Within PBEsol, LuC2 [C2/m] is found to have a ⟨d⟩ from the Lu site to its 9 NNs of 2.533 Å.